Q: What does r2SCAN+rVV10 give for a single Cl adatom on the Au(111) surface (remark: this method missed its lab check on barriers)?
A: The activation energy for adatom hopping along the easiest direction is 0.054 eV.